Formula; Case; Method; Remark; Direction-averaged optical permittivity
polar orthorhombic (Pca21) ZrO2 with Ti on 6.25% of the cation sites; stress-free, one quasi-random Zr30Ti2O64 cell; DFT-LDA; not checked against measurements; 5.64